formula & case & method & remark & shortest bond length Ge-Ge [Å] & longest bond length Ge-Ge [Å] & bond length Ge-Pt (to the adsorbate) [Å] \\
\hline
clean Ge(100)-p(2×2) surface with asymmetric dimers & surface Ge atom (bonded to 3 Ge, and to Pt of the adsorbate; 0.2 Å below the adsorbate-free surface's top heavy atom; one of 2 alike) beside intact adsorbed Pt(MeCp)Me3, coverage = 0.78/nm2 & r²SCAN+rVV10 & partly dissociated, with a bond stretched by over 18%; at best metastable, as a reacted form is lower & 2.45 & 2.54 & 2.62 \\